crystal & symmetry & system & functional & remark & result \\
\hline
wurtzite AlN & P6$_3$mc & hafnium–vacancy defect pair ($\mathrm{Hf_{Al}}$–$\mathrm{v_{N}}$), net spin 1 μB at charge +3 and 0 μB at charge +2 & HSE06 + one-dimensional multiphonon theory & the pair isn't bound at some charges; the repulsion is overstated; such values missed their lab check badly, and real capture can be far faster & σ$_p$ (direct multiphonon, 300 K, q = +2) 5.7e-22 cm²; σ$_p$ (direct multiphonon, 150 K, q = +2) 5.3e-24 cm²; σ$_p$ (direct multiphonon, 450 K, q = +2) 5.3e-21 cm²; C$_p$ (300 K, direct multiphonon capture, defect charge q = +2 before capture) 5.3e-15 cm³/s; activation energy of the hole capture cross section near 300 K for charge state +2 0.16 eV \\
cubic BAs & F$\bar{4}$3m & interstitial hydrogen ($\mathrm{H_{i}}$), net spin 1 μB at charge 0 and 0 μB at charge -1, in a metastable form at charge 0 & r2SCAN + one-dimensional multiphonon theory with HSE06 coupling & from an extrapolated curve; other routes probably dominate; near or past the s-wave limit, so it only shows fast capture; such values missed their lab check badly, and real capture can be far faster & σ$_p$ (direct multiphonon, 300 K, q = -1) 1.2e-13 cm² \\
Ge(110) with one H bonded to every outermost Ge atom & - & etch step (*Ge)(*GeH)2Ge• + HCl(g) → (*Ge)(*GeH)2GeCl + H(g) (the dangling bond taking Cl from HCl), 1.36 nm² cell & rev-vdW-DF2//r2SCAN+rVV10 & not checked against measurements & E$_{ads}$ before reaction (negative = bound) -0.22 eV; reaction energy from the separated reactants to the separated products 0.94 eV \\
Cl loss from cyclo[C(CH$_2$CH$_3$)(SiCl$_2$)CHCHCHCH]* to the surface, giving cyclo[C(CH$_2$CH$_3$)(SiCl)CHCHCHCH]* + Cl*, on Co/Si-terminated CoSi$_2$(110) & - & - & r2SCAN+rVV10//rev-vdW-DF2 & the same calculation in rev-vdW-DF2 missed its lab check & intrinsic activation energy of the surface step, from the adsorbed reactant 0.36 eV \\
short-circuited CoSi$_2$(001)/Hf$_{0.5}$Zr$_{0.5}$O$_2$(001)/CoSi$_2$(001) capacitor with a ferroelectric Pca2_1 film and Si-terminated electrodes & - & 8 cation planes thick, ordered alloy, fluorite-type CoSi2 strained to fit the film, abrupt single-domain model, polarization counted from cubic fluorite, with 1 O added for each outermost cation at its top interface & LDA on r2SCAN+rVV10 geometries & not checked against measurements; the electrode is strained by up to 5.1%; an electrode reconstructed & shift in the average of the top and bottom electron barriers on switching the polarization from down to up -0.15 eV; energy per unit area for upward polarization relative to downward -0.08 J/m² \\
4H-SiC & - & gallium–silicon defect pair ($\mathrm{Ga_{Si}}$–$\mathrm{Si_{C}}$), 4H polytype, charge 0, spin 1/2, on the hexagonal site of Si and the quasi-cubic site of C, about Cs symmetry, nucleus: Si with 3 Si at 2.15 to 2.16 Å and 1 Ga at 2.29 Å, part of the defect and with the most spin & HSE06 & - & spin density integrated over the atom's Voronoi cell 0.354 electrons; s-projected spin magnetization within the atom's PAW sphere 0.008 electrons; site-projected net spin of p character (PAW sphere) 0.175 electrons; d-projected spin magnetization within the atom's PAW sphere 0.005 electrons \\
bilayer of WSiGeN4 (N-Ge-N-W-N-Si-N from the bottom) on WSi2N4 in AbBcBbA CaAbAaC stacking & - & sites lettered from the bottom, anions in capitals, strained to a common lattice & r2SCAN+rVV10 & not checked against measurements & energy relative to AbBcBbA BcCaCcB stacking 4.20 meV per unit cell; distance from the top atomic plane of the lower layer to the bottom atomic plane of the upper layer 2.935 Å; potential step (top vacuum minus bottom vacuum) 456.6 mV; rigid-layer shear mode frequency 15.0 cm-1; out-of-plane rigid-layer mode frequency 28.1 cm-1; interlayer electron transfer (bottom to top) 1.83 ×10¹² cm⁻² \\
hydroxylated anatase TiO$_2$ (001) facet with 4.7 singly coordinated OH groups per nm² & - & N atom (in C8H25N4Ti; bonded to H, 2 C and Ti; donating an H bond to O) of reacted Ti(NMe2)4 (turned into C8H25N4Ti (with H from the slab, on O)), coverage 0.78 per nm² & PBEsol ΔSCF on r2SCAN+rVV10 geometries & its lab check passed, but had no case like this; the real surface's full reconstruction is left out; other products may be lower & E$_B$(N 1s) (adsorbate-free surface E$_{vac}$ = 0, calibrated to one experimental line) 405.63 eV \\
amorphous In-Ga-Zn oxide (In:Ga:Zn = 2:1:2) & - & Zn atom (bonded to 4 O; 2.62 Å from the defect) at interstitial H (charge -1; as a hydroxyl; nearest metals In at 2.6 Å, Zn at 2.6 Å, Zn at 2.6 Å, In at 2.7 Å and In at 2.8 Å) & r2SCAN & not checked against measurements; a learned potential made the glass; it may ionize in a larger cell; metals trap two of the electrons, and in HSE06 such forms are almost never as stable as charge +1; without the cell's charged background, about 0.2 eV higher per unit of positive charge; with the core hole its sign may differ & initial-state Zn 1s core-level shift (CLS) from the mean Zn binding energy in the defect-free film 0.10 eV; initial-state Zn 1s core-level binding energy shift relative to the same atom in the defect-free structure 0.06 eV \\
the reaction chd* → cyclo[CH2CHCHCHCHCH]* + H* on Rh(111) precovered with 1.3 hfac per nm² & - & 1.57 nm² cell, chd: 1,3-cyclohexadiene, hfac: hexafluoroacetylacetonate & RPBE//rev-vdW-DF2 & any barrier to entering the layer is left out & E$_{TS}$ relative to the gas-phase reactant -0.44 eV \\
rhombohedral BaTiO3 & R3m & interstitial H & HSE06 & a lower state may be missing; the host's gap is unsure; not checked against measurements & (+/0) thermodynamic transition level below the conduction band edge 0.65 eV \\
ligand redistribution NbH$_2$Cl$_3$(g) + SiH$_4$(g) → NbH$_3$Cl$_2$(g) + SiH$_3$Cl(g) & - & - & ωB97X-D3(BJ) & - & activation entropy ΔS‡ at 298 K and 1 bar for the singlet pathway from isolated reactants -157.1 J/(mol K); ZPVE term in the enthalpy barrier for the singlet channel with respect to infinitely separated reactants 10.3 kJ mol⁻¹ \\
bare (001) surface of monoclinic HfO$_2$ & - & Si atom (bonded to H and 3 C, and to Hf of the surface) of intact adsorbed SiHMe3, coverage 0.95 per nm² & r2SCAN ΔSCF on r2SCAN+rVV10 geometries & its lab check passed, but had no case like this; the surface is metastable, as it has a lower form; at best metastable, as a reacted form is lower & E$_B$(Si 2p3/2) (adsorbate-free surface E$_{vac}$ = 0, calibrated to one experimental line) 106.37 eV \\
Zn(C$_2$H$_5$)$_2$* + WOF$_4$* → Zn(C$_2$H$_5$)$_2$F* + WOF$_3$* on W(110) & - & - & optB88-vdW//rev-vdW-DF2 & the same calculation in rev-vdW-DF2 missed its lab check; only an estimate, as no saddle converged; further bonds break past the saddle & E$_{act}$ vs. separately adsorbed reactants 2.17 eV \\
Si–Ge oxidation by HO$_2$⁻(aq) in SiGe modeled as the Si(GeH$_3$)(OH)$_2$-GeH$_3$ cluster & - & 1 further explicit water, etchant at 1 mol/L, multistep oxidation & LC-ωPBE-D3(BJ)/SMD//B3LYP-D4 & this method missed its lab check; with so few waters the separated reactants lie too high, so the etchant seems too reactive & relative Gibbs energy of the pre-reactive complex (25 °C, separated reactants as zero) -8.1 kJ mol⁻¹; activation free energy from the separated reactants to the first transition state (Si–O bond formation) at 25 °C 26.6 kJ mol⁻¹; ΔG of the adduct intermediate with respect to the separate reactants at 25 °C -1.4 kJ mol⁻¹; relative Gibbs energy of TS2 at 25 °C (forming Ge–O, breaking Si–Ge and O–O, transferring H, separated reactants = 0) 27.2 kJ mol⁻¹; Gibbs free energy of the product complex relative to the separated reactants at 25 °C -478.4 kJ mol⁻¹ \\
alpha-quartz SiO$_2$ & - & silver substitutional on silicon ($\mathrm{Ag_{Si}}$), charge +1, spin 1, about C1 symmetry, nucleus: Si with 4 O at 1.59 to 1.70 Å, 1.7 Å from the atom with the most spin, mean of 2 alike & r2SCAN on HSE06 geometries & a lower, rearranged state exists; may be spin-contaminated & spin density integrated over the atom's Voronoi cell -0.011 electrons \\
adsorbed NO on Ru(0001) (cyclopentadienyl precoverage 1.9 nm⁻²) & - & 1.59 nm² cell & rev-vdW-DF2 & - & shortest N–Ru bond length between adsorbate and surface 2.02 Å; intra-adsorbate N–O bond length 1.25 Å \\
interstitially incorporated In in amorphous Ni$_{50}$Zr$_{50}$ & - & relaxed from the largest voids, mean over sites & r2SCAN & a learned potential made the glass & Q$_B$(In), relaxed site -0.53 e; volume enclosed by the zero-flux surfaces around In at its equilibrium site 21.9 Å3; local magnetic moment of In in the relaxed position 0 Bohr magnetons; shortest interatomic distance from In after relaxation 2.58 Å \\
[Ga(H$_2$O)$_6$]³⁺(aq) + C$_9$H$_6$NO⁻(aq) ⇌ [Ga(C$_9$H$_6$NO)(H$_2$O)$_4$]²⁺(aq) + 2 H$_2$O & - & ligand, in any protonation state: 8-hydroxyquinolinate & PBE0-D3(BJ)/SMD//B3LYP-D4 with no outer waters & the same calculation in ωB97M-V/SMD missed its lab check; the method's mean absolute error on like measurements is 10.0 log units & log stability constant (log₁₀ K) at 25 °C 27.9 \\
amorphous In-Ga-Zn oxide (In:Ga:Zn = 3:2:1) & - & In atom (bonded to 5 O; 3.71 Å from the defect) at an O vacancy (charge +2; the missing O was bonded to 1 In, 1 Ga and 1 Zn; nearest metals Ga at 2.2 Å, In at 2.5 Å, Zn at 2.6 Å, In at 3.1 Å and Ga at 3.5 Å) & r2SCAN & not checked against measurements; a learned potential made the glass; without the cell's charged background, about 0.2 eV higher per unit of positive charge; with the core hole its sign may differ & initial-state In 1s core-level shift (CLS) from the mean In binding energy in the defect-free film 0.56 eV; initial-state In 1s core-level binding energy shift relative to the same atom in the defect-free structure 0.40 eV \\
gas-phase ion-pair formation e⁻ + BMe2(dmae) → BMe2⁺ + dmae⁻ + e⁻ & - & dmae: 2-dimethylaminoethoxo & ωB97M-V//ωB97X-D3(BJ) & not checked against measurements & thermochemical threshold E$_{th}$(0 K) 10.11 eV \\
amorphous multicomponent oxide with In, Ga and Zn cations in a mole ratio of 3:1:1 & - & O atom (bonded to 3 In and 1 Ga; 2.73 Å from the defect) (the higher in coupling of 2 such) at an O vacancy (charge +2; the missing O was bonded to 4 In; nearest metals In at 2.2 Å, In at 2.6 Å, In at 2.7 Å, In at 3.1 Å and In at 3.6 Å) & r2SCAN & such values missed their lab check; a learned potential made the glass & ¹⁷O QCC (C_Q) -2.72 MHz; asymmetry parameter η of the electric field gradient tensor 0.34 \\
the reaction CH3OH* → CH2OH* + H* on Mo(110) precovered with 2.3 acac per nm² & - & 1.75 nm² cell, acac: acetylacetonate & harmonic transition-state theory on RPBE//rev-vdW-DF2 & the layer has a lower arrangement that the search missed; the barrier may be too high, as the path starts above the reactants' lowest state; any barrier to entering the layer is left out & log10 of the reactive sticking coefficient at 300 °C, neglecting site blocking by the layer -14.7 \\
amorphous multicomponent oxide with In, Ga and Zn cations in a mole ratio of 2:1:3 & - & In atom (bonded to 5 O and 1 H; to 6 O without the defect; 2.03 Å from the defect) at an O vacancy holding one H (charge +1; as H on metal; the missing O was bonded to 2 In and 1 Ga; nearest metals In at 2.1 Å, In at 2.3 Å, Ga at 2.7 Å, Zn at 3.0 Å and Ga at 3.2 Å) & r2SCAN & such values missed their lab check, which had only other elements; a learned potential made the glass; includes a lasting rearrangement of the glass; the sign means little, as η is near 1 & quadrupole coupling constant C_Q of ¹¹⁵In -199 MHz; asymmetry parameter η of the electric field gradient tensor 0.98 \\
shorted capacitor of polar (Pca21) Hf0.5Zr0.5O2 (001) on Ti-ended TiN(111) and under Pd(111) & - & 8 cation planes thick, ordered alloy, rock-salt TiN and fcc Pd strained to fit the film, abrupt single-domain model, polarization counted from cubic fluorite, at the top electrode & RPBE on r2SCAN+rVV10 geometries & the same calculation in r2SCAN+rVV10 missed its lab check; the top electrode is strained by up to 5.4%; includes any change in the interface's bonding & Φ$_n$(P away from electrode) − Φ$_n$(P toward electrode) -1.22 eV \\
cleavage of the Si–O bond by aqueous F⁻ in the SiF$_3$-OSiH$_3$ cluster model of SiO$_2$ & - & 2 further explicit waters, etchant at 1 mol/L, associative path & LC-ωPBE-D3(BJ)/SMD//B3LYP-D4 & this method missed its lab check & Gibbs free energy of the product complex relative to the separated reactants at 25 °C -29.4 kJ mol⁻¹ \\
interstitial O near the interface of HfO2/SiO2 on Si0.5Ge0.5(001) strained to Si & - & 0.8 Å into the amorphous SiO2 from interface 1, the upper (001) face of Si0.5Ge0.5 against SiO2, bonded to 2 Si at charge 0, bonded to 2 Si at charge -2 & HSE06 & one site in one model; its rebonding leaves an atom further out short of a bond; not converged with the cell's size; this method missed its lab check & vertical charge transition level above the Si$_{0.5}$Ge$_{0.5}$ VBM (charge -1 → 0) 0.45 eV; Franck-Condon shift in the final state of the -1 → 0 charge transition 0.10 eV; mass-weighted structural difference between the equilibrium geometries in charge states 0 and -1 1.8 amu^½ Å \\
hexagonal Co & P6$_3$/mmc & free-standing 1.19 nm thick (0001) film, 6 atomic layers, with 9.6 N atoms/nm² adsorbed in an ordered layer on the top face, 300 K, current along [11-20] & r2SCAN on rescaled PBEsol geometries & not checked against measurements; for the clean film: a lower magnetic state may have been missed & fraction of the adsorbate-free film's ballistic conductance along the same lattice direction 0.776 \\
zircon-type HfSiO$_4$ & - & nitrogen–nitrogen defect pair ($\mathrm{N_{O}}$–$\mathrm{N_{O}}$), charge -1, spin 1/2, about C1 symmetry, nucleus: N with 1 Si at 1.65 Å and 2 Hf at 2.03 to 2.19 Å, part of the defect, 2.74 Å from the atom with the most spin & r2SCAN on HSE06 geometries & this charge is never the stable one; in a test radical the isotropic part was over 25% off the all-electron value & a$_{iso}$(¹⁴N) 15.8 MHz; dipolar hyperfine coupling T of ¹⁴N (A∥ = A$_{iso}$ + 2T) 8.97 MHz \\
the gas-phase protolysis RhCl3 + HBr → RhBrCl2 + HCl & - & - & PBE0-D3(BJ)//ωB97X-D3(BJ) & the same calculation in ωB97M-V missed its lab check on activation energies; the saddle lies below the separated products; a ground state's spin is unsure & H(TS) − H(separated reactants) at 298 K on the singlet (S = 0) surface -34.3 kJ mol⁻¹ \\
Si$_3$N$_4$/Al$_{0.25}$Ga$_{0.75}$N structure with polar interfaces & - & Si atom (bonded to 1 H at 1.51 Å and 3 N at 1.68 to 1.78 Å; 2.3 Å from the defect's centre; 2.1 Å into the amorphous Si3N4 from the interface at the metal face (0001) of Al0.25Ga0.75N) at interstitial H (charge +1; 1.8 Å into the amorphous Si3N4 from the interface at the metal face (0001) of Al0.25Ga0.75N) in a stack & PBEsol ΔSCF on HSE06 geometries & atoms' shifts narrowly missed their lab check; one small model of the interface; includes a wider rearrangement of the stack; a bond of the stack has broken; the frozen core made Si's shifts 12% too large in test molecules & Si 2p core-level shift relative to the same atom in the defect-free structure -1.25 eV; initial-state contribution to the Si 2p core-level shift relative to the same atom without the defect -1.43 eV; final-state component of the Si 2p CLS vs. the same atom in the defect-free cell 0.18 eV \\
H_i defect in amorphous In-Mg oxide, cation ratio In:Mg = 5:1 & - & 145-atom sample no. 3, Fermi level at the conduction band minimum, against ½H2 & DD-PBE0 & a learned potential made the glass; not checked against measurements; includes a lasting rearrangement of the glass & most-stable-site formation energy (charge -1, OH plus two adjacent trapped electrons) 0.35 eV \\